Relaxed structures from a DFT study of O on C's site at the triple Shockley stacking fault (5,3) on (0001) in SiC (P63mc); 4H polytype

They can include metastable forms, forms that only their symmetry keeps from distorting, and reference structures, such as a clean host or a free molecule. Many lattices were held, and may come from another functional. Learned potentials proposed many of the starting structures, and made any amorphous part.

A periodic cell with the fault and a point defect at one site (143 C, 1 O and 144 Si atoms), relaxed in r2SCAN:
288
Lattice="9.2277 -5.3276 0 0 10.6552 0 -1.538 -0.8879 30.1988" pbc="T T T"
Si 4.615 -2.661 0.01
Si 7.691 -2.661 0.009
Si 0.001 0.003 0.009
Si 3.077 0.003 0.01
Si 6.153 0.003 0.009
Si 1.539 2.667 0.009
Si 4.615 2.667 0.009
Si 7.691 2.667 0.009
Si 0.001 5.33 0.009
Si 3.077 5.33 0.009
Si 6.153 5.33 0.009
Si 1.539 7.994 0.009
C 4.615 -2.665 1.901
C 7.691 -2.665 1.901
C 0.001 -0.001 1.901
C 3.077 -0.001 1.901
C 6.153 -0.001 1.901
C 1.539 2.663 1.901
C 4.615 2.663 1.901
C 7.691 2.662 1.901
C 0.001 5.326 1.901
C 3.077 5.326 1.901
C 6.153 5.326 1.901
C 1.539 7.99 1.901
Si 6.153 -3.554 2.525
Si 1.539 -0.89 2.525
Si 4.615 -0.89 2.525
Si 7.691 -0.89 2.525
Si 0.001 1.774 2.525
Si 3.077 1.774 2.525
Si 6.153 1.774 2.525
Si 1.539 4.438 2.525
Si 4.615 4.438 2.525
Si 7.691 4.438 2.525
Si 0.001 7.102 2.525
Si 3.077 7.101 2.525
C 6.153 -3.558 4.411
C 1.539 -0.894 4.411
C 4.615 -0.894 4.411
C 7.691 -0.894 4.411
C 0.001 1.77 4.41
C 3.077 1.77 4.411
C 6.153 1.77 4.41
C 1.539 4.434 4.411
C 4.614 4.434 4.411
C 7.69 4.434 4.41
C 0.001 7.098 4.411
C 3.077 7.097 4.411
Si 7.691 -4.446 5.041
Si 3.077 -1.784 5.042
Si 6.153 -1.783 5.041
Si 1.539 0.881 5.041
Si 4.614 0.881 5.041
Si 7.691 0.881 5.041
Si 0.002 3.545 5.041
Si 3.077 3.546 5.042
Si 6.152 3.545 5.041
Si 1.539 6.209 5.043
Si 4.615 6.209 5.042
Si 0 8.872 5.041
C 7.691 -4.45 6.933
C 3.076 -1.789 6.934
C 6.154 -1.787 6.933
C 1.539 0.877 6.933
C 4.614 0.877 6.932
C 7.69 0.877 6.933
C 0.003 3.541 6.932
C 3.076 3.542 6.935
C 6.15 3.541 6.932
C 1.538 6.205 6.935
C 4.615 6.205 6.935
C -0.001 8.868 6.933
Si 6.153 -3.563 7.559
Si 1.538 -0.901 7.555
Si 4.615 -0.901 7.555
Si 7.693 -0.9 7.555
Si 0.002 1.764 7.556
Si 3.077 1.765 7.557
Si 6.151 1.765 7.556
Si 1.539 4.429 7.56
Si 4.614 4.429 7.56
Si 7.688 4.428 7.556
Si 0 7.092 7.559
Si 3.077 7.09 7.561
C 6.154 -3.566 9.446
C 1.537 -0.906 9.439
C 4.616 -0.905 9.439
C 7.695 -0.905 9.44
C 0.002 1.76 9.442
C 3.076 1.762 9.443
C 6.151 1.76 9.442
C 1.539 4.426 9.448
C 4.614 4.427 9.448
C 7.685 4.423 9.44
C -0.001 7.089 9.446
C 3.076 7.085 9.451
Si 4.615 -2.68 10.072
Si 7.694 -2.68 10.071
Si -0.005 -0.02 10.06
Si 3.076 -0.019 10.06
Si 6.158 -0.02 10.06
Si 7.686 2.648 10.071
Si 1.539 2.65 10.07
Si 4.614 2.65 10.07
Si 0 5.314 10.075
Si 3.076 5.308 10.082
Si 6.153 5.314 10.075
Si 1.537 7.975 10.072
C -0.011 -0.027 11.94
C 3.076 -0.021 11.941
C 6.163 -0.027 11.939
C 4.616 -2.683 11.959
C 7.697 -2.683 11.958
C 1.537 2.646 11.959
C 4.615 2.646 11.959
C 7.683 2.645 11.958
C -0.001 5.313 11.965
C 3.076 5.301 11.98
C 6.153 5.313 11.965
C 1.537 7.972 11.959
Si 1.522 0.858 12.548
Si 4.631 0.858 12.547
Si 7.695 -4.456 12.59
Si 3.076 -1.794 12.579
Si 6.159 -1.798 12.58
Si 7.685 0.872 12.59
Si 0.002 3.537 12.592
Si 3.076 3.519 12.602
Si 6.151 3.537 12.592
Si 1.537 6.198 12.596
Si 4.616 6.199 12.596
Si -0.006 8.857 12.58
C 1.511 0.844 14.415
C 4.642 0.844 14.414
C 7.706 -4.45 14.483
C 3.076 -1.792 14.467
C 6.164 -1.801 14.465
C 7.674 0.877 14.483
C 0.004 3.543 14.48
C 3.076 3.484 14.53
C 6.148 3.543 14.48
C 1.538 6.199 14.483
C 4.614 6.199 14.483
C -0.011 8.854 14.465
Si 3.077 1.645 14.959
Si 6.166 -3.569 15.106
Si 1.523 -0.921 15.082
Si 4.63 -0.921 15.081
Si 7.689 -0.897 15.107
Si 0.027 1.771 15.111
Si 6.126 1.771 15.11
Si 1.536 4.426 15.123
Si 4.616 4.426 15.122
Si 7.69 4.431 15.107
Si -0.014 7.086 15.106
Si 3.076 7.092 15.106
O 3.081 1.218 16.58
C 6.199 -3.546 16.992
C 1.508 -0.938 16.974
C 4.645 -0.939 16.974
C 7.684 -0.872 16.993
C 0.116 1.806 17.007
C 6.036 1.806 17.006
C 1.527 4.508 16.997
C 4.624 4.507 16.997
C 7.695 4.455 16.993
C -0.047 7.109 16.992
C 3.076 7.124 16.993
Si 3.077 -0.154 17.548
Si 4.644 -2.684 17.622
Si 7.744 -2.647 17.625
Si 0.02 0.018 17.623
Si 6.131 0.018 17.623
Si 7.635 2.68 17.625
Si -0.019 5.349 17.627
Si 6.171 5.348 17.627
Si 3.076 5.366 17.624
Si 1.508 7.972 17.621
Si 1.677 2.795 17.723
Si 4.472 2.794 17.722
C 3.076 0.045 19.441
C 4.616 -2.646 19.514
C 7.696 -2.643 19.519
C 0 0.024 19.516
C 6.152 0.024 19.516
C 7.684 2.685 19.519
C 3.076 5.349 19.522
C -0.003 5.353 19.521
C 6.155 5.353 19.521
C 1.536 8.009 19.514
C 1.524 2.703 19.586
C 4.627 2.703 19.585
Si 6.157 -3.529 20.144
Si 1.538 -0.861 20.122
Si 4.615 -0.861 20.122
Si 7.691 -0.867 20.143
Si 3.076 1.81 20.149
Si 7.689 4.461 20.143
Si -0.005 7.126 20.144
Si 3.076 7.124 20.143
Si -0.005 1.799 20.159
Si 6.157 1.798 20.158
Si 1.533 4.476 20.168
Si 4.619 4.476 20.167
C 6.152 -3.533 22.031
C 1.544 -0.867 22.015
C 4.609 -0.866 22.015
C 7.69 -0.87 22.031
C -0.004 1.79 22.043
C 3.076 1.785 22.037
C 6.156 1.789 22.042
C 1.538 4.465 22.047
C 4.614 4.465 22.047
C 7.69 4.458 22.031
C 0 7.123 22.031
C 3.076 7.124 22.031
Si 7.688 -4.424 22.663
Si 3.076 -1.756 22.651
Si 6.15 -1.756 22.651
Si 1.538 0.904 22.66
Si 4.615 0.904 22.66
Si 7.693 0.904 22.663
Si -0.001 3.568 22.662
Si 3.076 3.568 22.661
Si 6.153 3.568 22.661
Si 1.539 6.238 22.664
Si 4.614 6.238 22.664
Si 0.003 8.899 22.651
C 7.688 -4.427 24.548
C 3.077 -1.76 24.54
C 6.15 -1.76 24.54
C 1.538 0.899 24.546
C 4.615 0.899 24.546
C 7.693 0.901 24.548
C 0 3.565 24.547
C 3.077 3.563 24.547
C 6.153 3.565 24.547
C 1.539 6.232 24.548
C 4.614 6.232 24.549
C 0.003 8.895 24.54
Si 7.688 -2.651 25.175
Si 4.614 -2.649 25.175
Si 0 0.013 25.176
Si 3.077 0.013 25.176
Si 6.153 0.013 25.176
Si 1.538 2.675 25.176
Si 4.615 2.675 25.176
Si 7.692 2.677 25.175
Si 0.002 5.34 25.178
Si 3.077 5.341 25.176
Si 6.151 5.34 25.178
Si 1.539 8.007 25.175
C 4.614 -2.654 27.067
C 7.689 -2.655 27.067
C 0 0.008 27.068
C 3.077 0.008 27.068
C 6.153 0.008 27.068
C 1.538 2.671 27.068
C 4.615 2.672 27.068
C 7.692 2.672 27.067
C 0.002 5.336 27.069
C 3.077 5.336 27.068
C 6.152 5.336 27.069
C 1.539 8.001 27.067
Si 7.69 -4.432 27.691
Si 3.077 -1.768 27.692
Si 6.152 -1.768 27.692
Si 1.539 0.895 27.691
Si 4.615 0.895 27.691
Si 7.691 0.895 27.691
Si 0 3.559 27.691
Si 3.077 3.559 27.691
Si 6.153 3.559 27.691
Si 1.539 6.224 27.691
Si 4.614 6.224 27.691
Si 0.001 8.887 27.692
C 7.691 -4.436 29.577
C 3.077 -1.772 29.577
C 6.153 -1.772 29.577
C 1.539 0.891 29.577
C 4.615 0.891 29.577
C 7.691 0.892 29.577
C 0.001 3.555 29.577
C 3.077 3.555 29.577
C 6.153 3.555 29.577
C 1.539 6.219 29.577
C 4.615 6.219 29.577
C 0.001 8.883 29.577

A periodic cell with the fault and a point defect at one site (143 C, 1 O and 144 Si atoms), relaxed in r2SCAN:
288
Lattice="9.2277 -5.3276 0 0 10.6552 0 -1.538 -0.8879 30.1988" pbc="T T T"
Si 7.688 -2.666 0.008
Si 3.074 -0.002 0.008
Si 6.15 -0.002 0.008
Si 9.226 -0.002 0.008
Si 1.536 2.662 0.008
Si 4.612 2.662 0.008
Si 7.687 2.662 0.009
Si 3.074 5.326 0.008
Si 6.15 5.325 0.009
Si 9.225 5.326 0.009
Si 1.536 7.989 0.008
Si 4.612 7.989 0.008
C 4.617 -2.663 1.9
C 7.693 -2.663 1.9
C 0.003 0.001 1.9
C 3.079 0.001 1.9
C 6.155 0.001 1.9
C 1.541 2.665 1.9
C 4.617 2.665 1.9
C 7.693 2.665 1.9
C 0.003 5.329 1.9
C 3.08 5.329 1.9
C 6.155 5.329 1.9
C 1.541 7.993 1.9
Si 6.156 -3.55 2.525
Si 1.542 -0.886 2.525
Si 4.618 -0.886 2.525
Si 7.694 -0.886 2.525
Si 0.004 1.777 2.525
Si 3.08 1.777 2.525
Si 6.156 1.778 2.526
Si 1.542 4.441 2.525
Si 4.618 4.441 2.526
Si 7.694 4.441 2.526
Si 0.004 7.105 2.525
Si 3.08 7.105 2.525
C 6.161 -3.547 4.411
C 1.547 -0.883 4.411
C 4.623 -0.883 4.411
C 7.699 -0.884 4.411
C 0.009 1.78 4.411
C 3.085 1.78 4.411
C 6.161 1.781 4.411
C 1.547 4.444 4.411
C 4.624 4.444 4.411
C 7.699 4.444 4.412
C 0.009 7.108 4.411
C 3.085 7.108 4.411
Si 7.7 -4.435 5.044
Si 3.086 -1.77 5.043
Si 6.162 -1.771 5.043
Si 1.548 0.893 5.044
Si 4.624 0.893 5.043
Si 7.7 0.893 5.043
Si 0.011 3.556 5.043
Si 3.086 3.557 5.043
Si 6.163 3.558 5.044
Si 1.548 6.22 5.043
Si 4.624 6.221 5.043
Si 0.01 8.885 5.044
C 7.705 -4.431 6.937
C 3.09 -1.766 6.934
C 6.166 -1.767 6.935
C 1.553 0.896 6.937
C 4.629 0.897 6.934
C 7.706 0.895 6.934
C 0.016 3.558 6.934
C 3.092 3.559 6.934
C 6.17 3.561 6.936
C 1.553 6.223 6.935
C 4.629 6.225 6.934
C 0.016 8.887 6.937
Si 6.167 -3.543 7.561
Si 1.554 -0.879 7.564
Si 4.629 -0.878 7.559
Si 7.707 -0.881 7.558
Si 0.016 1.784 7.564
Si 3.092 1.784 7.561
Si 6.169 1.785 7.559
Si 1.555 4.447 7.559
Si 4.631 4.449 7.559
Si 7.709 4.45 7.565
Si 0.016 7.111 7.561
Si 3.091 7.114 7.558
C 6.171 -3.539 9.448
C 4.633 -0.873 9.445
C 7.714 -0.88 9.442
C 3.097 1.787 9.447
C 6.175 1.788 9.444
C 1.561 4.448 9.445
C 4.637 4.453 9.444
C 0.021 7.113 9.448
C 3.096 7.119 9.442
C 1.559 -0.876 9.452
C 0.021 1.787 9.452
C 7.716 4.454 9.455
Si 7.71 -2.653 10.076
Si 4.633 -2.648 10.071
Si 0.029 0.016 10.091
Si 3.095 0.013 10.079
Si 6.178 0.011 10.065
Si 1.56 2.673 10.079
Si 4.638 2.677 10.069
Si 7.713 2.676 10.075
Si 0.024 5.336 10.071
Si 3.099 5.344 10.065
Si 6.175 5.341 10.075
Si 1.559 8.003 10.076
C 6.187 0.012 11.945
C 3.104 5.351 11.945
C 7.712 -2.651 11.966
C 4.636 -2.643 11.957
C 0.04 0.023 11.99
C 3.102 0.015 11.968
C 1.565 2.678 11.968
C 4.64 2.678 11.953
C 7.718 2.679 11.962
C 0.03 5.335 11.957
C 6.179 5.343 11.962
C 1.561 8.003 11.966
Si 7.717 -4.425 12.597
Si 3.097 -1.761 12.591
Si 6.173 -1.758 12.586
Si 1.589 0.917 12.636
Si 4.649 0.897 12.568
Si 7.722 0.898 12.577
Si 0.024 3.562 12.591
Si 3.102 3.577 12.568
Si 6.176 3.565 12.584
Si 1.565 6.224 12.586
Si 4.639 6.238 12.577
Si 0.027 8.895 12.597
C 4.686 0.881 14.433
C 3.107 3.616 14.433
C 7.719 -4.427 14.485
C 3.091 -1.763 14.481
C 6.168 -1.756 14.48
C 7.734 0.894 14.46
C 0.019 3.558 14.481
C 6.171 3.562 14.473
C 1.564 6.219 14.48
C 4.642 6.25 14.459
C 0.026 8.897 14.485
C 1.632 0.942 14.563
Si 6.172 -3.529 15.099
Si 1.565 -0.867 15.124
Si 4.622 -0.867 15.095
Si 7.707 -0.878 15.1
Si 0.032 1.788 15.124
Si 6.202 1.772 15.08
Si 3.276 1.891 15.118
Si 1.56 4.435 15.095
Si 7.707 4.449 15.102
Si 4.637 4.484 15.08
Si 0.03 7.109 15.099
Si 3.094 7.113 15.1
C 6.123 -3.528 16.988
C 1.491 -0.95 17.008
C 7.673 -0.894 16.99
C 4.554 -0.833 16.997
C -0.077 1.766 17.008
C 6.213 1.759 16.961
C 1.557 4.36 16.997
C 7.677 4.432 16.99
C 4.63 4.5 16.961
C 0.007 7.066 16.988
C 3.063 7.091 16.99
O 2.565 1.48 17.378
Si 4.655 2.687 17.398
Si 4.582 -2.656 17.624
Si 7.64 -2.661 17.627
Si -0.032 -0.019 17.634
Si 6.136 0.008 17.618
Si 7.7 2.651 17.619
Si -0.008 5.296 17.624
Si 3.075 5.31 17.618
Si 6.146 5.342 17.619
Si 1.516 7.946 17.627
Si 2.965 -0.113 17.723
Si 1.385 2.623 17.723
C 4.56 2.633 19.396
C 4.589 -2.678 19.517
C 7.655 -2.676 19.522
C -0.022 -0.013 19.528
C 6.126 -0.016 19.509
C 7.667 2.651 19.508
C -0.024 5.312 19.517
C 3.05 5.312 19.509
C 6.13 5.314 19.508
C 1.51 7.967 19.522
C 3.048 -0.05 19.568
C 1.481 2.664 19.568
Si 6.123 -3.569 20.143
Si 7.663 -0.9 20.142
Si 3.049 1.76 20.12
Si 6.108 1.768 20.097
Si 4.586 4.405 20.097
Si 7.664 4.424 20.141
Si -0.029 7.087 20.143
Si 3.052 7.086 20.142
Si 1.502 -0.919 20.169
Si 4.599 -0.912 20.16
Si -0.044 1.76 20.169
Si 1.51 4.438 20.16
C 6.129 -3.567 22.029
C 1.512 -0.906 22.044
C 4.599 -0.904 22.039
C 7.667 -0.9 22.028
C -0.028 1.762 22.044
C 3.057 1.764 22.014
C 6.121 1.767 22
C 1.517 4.434 22.039
C 4.592 4.416 22
C 7.667 4.426 22.028
C -0.025 7.091 22.029
C 3.055 7.089 22.028
Si 4.594 0.878 22.648
Si 7.661 0.879 22.644
Si 3.057 3.539 22.648
Si 6.127 3.537 22.643
Si 4.592 6.195 22.644
Si 7.665 -4.456 22.662
Si 3.057 -1.791 22.66
Si 6.134 -1.792 22.66
Si 1.518 0.876 22.655
Si -0.022 3.543 22.66
Si 1.516 6.207 22.66
Si -0.026 8.865 22.662
C 7.672 -4.451 24.545
C 3.061 -1.787 24.544
C 6.138 -1.788 24.544
C 1.524 0.879 24.541
C 4.598 0.879 24.536
C 7.669 0.88 24.534
C -0.017 3.544 24.544
C 3.061 3.542 24.536
C 6.134 3.541 24.533
C 1.521 6.209 24.544
C 4.597 6.201 24.534
C -0.018 8.869 24.545
Si 4.6 -2.677 25.171
Si 7.676 -2.674 25.176
Si -0.015 -0.009 25.173
Si 3.063 -0.009 25.172
Si 6.136 -0.009 25.171
Si 1.524 2.656 25.172
Si 4.599 2.654 25.17
Si 7.671 2.655 25.171
Si -0.018 5.321 25.171
Si 3.06 5.317 25.171
Si 6.135 5.315 25.171
Si 1.522 7.983 25.176
C 4.605 -2.672 27.064
C 7.681 -2.67 27.066
C -0.009 -0.006 27.065
C 3.068 -0.006 27.064
C 6.142 -0.006 27.063
C 1.529 2.658 27.064
C 4.604 2.658 27.063
C 7.679 2.658 27.064
C -0.011 5.323 27.063
C 3.066 5.321 27.063
C 6.142 5.32 27.064
C 1.528 7.986 27.066
Si 7.681 -4.446 27.689
Si 3.068 -1.782 27.689
Si 6.143 -1.782 27.689
Si 1.53 0.883 27.689
Si 4.606 0.883 27.689
Si 7.68 0.883 27.689
Si -0.008 3.547 27.689
Si 3.068 3.546 27.689
Si 6.143 3.546 27.689
Si 1.529 6.21 27.689
Si 4.605 6.209 27.689
Si -0.009 8.874 27.689
C 7.686 -4.443 29.575
C 3.073 -1.778 29.575
C 6.149 -1.778 29.574
C 1.535 0.886 29.574
C 4.611 0.885 29.575
C 7.686 0.886 29.575
C -0.003 3.55 29.575
C 3.073 3.549 29.575
C 6.149 3.549 29.575
C 1.535 6.213 29.574
C 4.611 6.213 29.575
C -0.004 8.877 29.575

A periodic cell with the fault and a point defect at one site (143 C, 1 O and 144 Si atoms), relaxed in r2SCAN:
288
Lattice="9.2277 -5.3276 0 0 10.6552 0 -1.538 -0.8879 30.1988" pbc="T T T"
Si 7.69 -2.665 0.008
Si 3.076 -0.002 0.008
Si 6.152 -0.002 0.008
Si 1.538 2.662 0.008
Si 4.614 2.662 0.008
Si 7.69 2.662 0.007
Si 0 5.326 0.008
Si 3.076 5.326 0.008
Si 6.152 5.326 0.008
Si 1.538 7.99 0.008
Si 4.614 7.99 0.008
Si 0 10.654 0.008
C 4.611 -2.667 1.901
C 7.688 -2.667 1.901
C -0.002 -0.003 1.9
C 3.074 -0.003 1.9
C 6.15 -0.003 1.9
C 1.536 2.661 1.901
C 4.611 2.661 1.9
C 7.688 2.661 1.9
C -0.002 5.324 1.901
C 3.074 5.325 1.9
C 6.15 5.325 1.9
C 1.536 7.988 1.9
Si 6.149 -3.555 2.526
Si 1.535 -0.891 2.525
Si 4.611 -0.891 2.525
Si 7.687 -0.891 2.526
Si -0.003 1.773 2.525
Si 3.073 1.773 2.526
Si 6.149 1.773 2.525
Si 1.535 4.436 2.525
Si 4.611 4.437 2.525
Si 7.687 4.436 2.525
Si -0.002 7.1 2.525
Si 3.073 7.1 2.526
C 6.147 -3.556 4.412
C 1.533 -0.892 4.412
C 4.609 -0.892 4.412
C 7.685 -0.893 4.413
C -0.005 1.771 4.412
C 3.071 1.771 4.412
C 6.147 1.771 4.412
C 1.533 4.435 4.412
C 4.609 4.435 4.412
C 7.685 4.435 4.412
C -0.004 7.099 4.412
C 3.071 7.099 4.413
Si 7.685 -4.444 5.044
Si 3.071 -1.781 5.044
Si 6.146 -1.78 5.045
Si 1.533 0.883 5.044
Si 4.609 0.883 5.044
Si 7.685 0.883 5.044
Si -0.005 3.547 5.044
Si 3.07 3.547 5.044
Si 6.146 3.547 5.043
Si 1.533 6.21 5.045
Si 4.609 6.211 5.044
Si -0.005 8.874 5.044
C 7.682 -4.446 6.936
C 3.069 -1.782 6.937
C 6.143 -1.78 6.939
C 1.531 0.882 6.938
C 4.606 0.882 6.937
C 7.682 0.882 6.936
C -0.007 3.545 6.937
C 3.068 3.545 6.937
C 6.144 3.546 6.934
C 1.531 6.207 6.939
C 4.607 6.209 6.936
C -0.007 8.873 6.936
Si 6.144 -3.557 7.562
Si 1.531 -0.895 7.561
Si 4.604 -0.893 7.565
Si 7.682 -0.894 7.562
Si -0.008 1.77 7.561
Si 3.069 1.77 7.562
Si 6.144 1.77 7.561
Si 1.53 4.431 7.565
Si 4.606 4.433 7.561
Si 7.681 4.433 7.559
Si -0.007 7.096 7.562
Si 3.068 7.097 7.562
C 6.142 -3.557 9.448
C 1.528 -0.896 9.45
C 7.681 -0.895 9.448
C -0.011 1.768 9.449
C 6.142 1.769 9.447
C 4.604 4.432 9.447
C 7.677 4.431 9.446
C -0.008 7.095 9.448
C 3.067 7.097 9.448
C 4.6 -0.892 9.457
C 3.068 1.77 9.452
C 1.53 4.427 9.457
Si 4.603 -2.671 10.078
Si 7.679 -2.669 10.074
Si -0.014 -0.01 10.065
Si 3.057 -0.001 10.08
Si 6.145 -0.005 10.076
Si 1.529 2.646 10.08
Si 4.607 2.658 10.076
Si 7.68 2.652 10.073
Si -0.01 5.319 10.078
Si 3.07 5.321 10.076
Si 6.139 5.322 10.073
Si 1.529 7.982 10.074
C 4.604 -2.667 11.964
C 7.681 -2.67 11.963
C -0.024 -0.016 11.958
C 3.051 0.001 11.989
C 6.144 -0.006 11.959
C 1.528 2.639 11.989
C 4.604 2.656 11.967
C 7.679 2.651 11.958
C -0.007 5.317 11.964
C 3.069 5.321 11.959
C 6.138 5.322 11.958
C 1.53 7.984 11.963
Si 1.5 0.864 12.516
Si 7.668 -4.449 12.582
Si 3.07 -1.783 12.589
Si 6.139 -1.777 12.592
Si 4.611 0.877 12.589
Si 7.682 0.879 12.591
Si -0.007 3.547 12.589
Si 6.149 3.548 12.588
Si 3.066 3.552 12.589
Si 1.533 6.202 12.591
Si 4.605 6.211 12.591
Si -0.017 8.861 12.582
O 1.304 0.751 14.38
C 7.678 -4.449 14.469
C 3.06 -1.752 14.473
C 6.155 -1.778 14.476
C 4.654 0.859 14.456
C 7.702 0.878 14.479
C 0.015 3.523 14.473
C 3.073 3.597 14.456
C 6.163 3.556 14.465
C 1.539 6.216 14.476
C 4.614 6.228 14.479
C -0.012 8.87 14.469
Si 6.146 -3.545 15.104
Si 1.512 -0.961 15.108
Si 4.618 -0.891 15.095
Si 7.692 -0.897 15.107
Si -0.075 1.786 15.107
Si 6.152 1.789 15.115
Si 1.539 4.442 15.095
Si 4.628 4.431 15.116
Si 7.683 4.434 15.097
Si 0.004 7.092 15.104
Si 3.071 7.106 15.107
Si 3.464 1.998 15.26
C 6.161 -3.548 16.988
C 1.541 -0.865 16.963
C 4.619 -0.883 16.984
C 7.701 -0.888 16.989
C 0.023 1.764 16.963
C 3.081 1.776 17.042
C 6.175 1.771 17.001
C 1.547 4.438 16.984
C 7.695 4.441 16.987
C 4.623 4.459 17.001
C 0.01 7.106 16.988
C 3.083 7.11 16.989
Si 4.622 -2.661 17.619
Si 7.698 -2.661 17.606
Si 0.004 0 17.62
Si 3.083 0.003 17.622
Si 6.164 0.002 17.624
Si 1.546 2.665 17.622
Si 4.639 2.676 17.613
Si 7.702 2.662 17.626
Si 0.009 5.33 17.619
Si 3.086 5.334 17.624
Si 6.158 5.336 17.626
Si 1.546 7.995 17.606
C 4.624 -2.66 19.511
C 7.704 -2.663 19.503
C 0.01 0.004 19.509
C 3.085 0.001 19.512
C 6.16 0.002 19.515
C 1.545 2.668 19.511
C 4.633 2.673 19.518
C 7.702 2.669 19.516
C 0.01 5.332 19.511
C 3.083 5.331 19.515
C 6.164 5.333 19.516
C 1.548 8.001 19.503
Si 6.163 -3.548 20.136
Si 1.548 -0.883 20.138
Si 4.624 -0.886 20.139
Si 7.7 -0.885 20.135
Si 0.011 1.779 20.137
Si 3.091 1.782 20.133
Si 6.162 1.781 20.14
Si 1.546 4.444 20.139
Si 4.625 4.443 20.14
Si 7.699 4.443 20.14
Si 0.011 7.109 20.135
Si 3.085 7.108 20.135
C 6.161 -3.548 22.024
C 1.545 -0.885 22.024
C 4.621 -0.885 22.026
C 7.698 -0.887 22.023
C 0.008 1.778 22.024
C 3.084 1.779 22.022
C 6.162 1.777 22.027
C 1.546 4.442 22.026
C 4.622 4.444 22.027
C 7.698 4.443 22.026
C 0.01 7.106 22.023
C 3.083 7.108 22.023
Si 7.697 -4.437 22.652
Si 3.083 -1.773 22.652
Si 6.16 -1.773 22.652
Si 1.546 0.891 22.65
Si 4.622 0.891 22.651
Si 7.699 0.89 22.651
Si 0.008 3.554 22.652
Si 3.084 3.554 22.651
Si 6.159 3.554 22.652
Si 1.546 6.218 22.652
Si 4.622 6.22 22.651
Si 0.008 8.882 22.652
C 7.695 -4.438 24.539
C 3.081 -1.774 24.539
C 6.158 -1.774 24.539
C 1.544 0.889 24.538
C 4.619 0.889 24.539
C 7.696 0.889 24.538
C 0.006 3.553 24.539
C 3.082 3.553 24.539
C 6.158 3.553 24.539
C 1.544 6.217 24.539
C 4.62 6.218 24.538
C 0.006 8.881 24.539
Si 4.619 -2.662 25.17
Si 7.695 -2.662 25.171
Si 0.005 0.001 25.17
Si 3.081 0.001 25.17
Si 6.157 0.001 25.17
Si 1.543 2.665 25.17
Si 4.619 2.665 25.17
Si 7.695 2.665 25.17
Si 0.006 5.329 25.17
Si 3.082 5.329 25.17
Si 6.157 5.329 25.17
Si 1.543 7.993 25.171
C 4.617 -2.663 27.063
C 7.693 -2.664 27.063
C 0.003 0 27.063
C 3.079 0 27.063
C 6.155 0 27.063
C 1.541 2.664 27.063
C 4.617 2.664 27.063
C 7.693 2.664 27.063
C 0.003 5.327 27.063
C 3.079 5.328 27.063
C 6.155 5.328 27.063
C 1.541 7.991 27.063
Si 7.692 -4.44 27.688
Si 3.078 -1.776 27.688
Si 6.154 -1.776 27.688
Si 1.54 0.888 27.688
Si 4.616 0.888 27.688
Si 7.693 0.888 27.688
Si 0.003 3.551 27.688
Si 3.079 3.551 27.688
Si 6.154 3.552 27.688
Si 1.541 6.215 27.688
Si 4.616 6.216 27.688
Si 0.002 8.879 27.688
C 7.69 -4.441 29.574
C 3.076 -1.777 29.575
C 6.152 -1.777 29.574
C 1.538 0.887 29.574
C 4.614 0.886 29.574
C 7.69 0.886 29.574
C 0 3.55 29.575
C 3.076 3.55 29.574
C 6.152 3.55 29.574
C 1.538 6.214 29.574
C 4.614 6.214 29.574
C 0 8.878 29.574
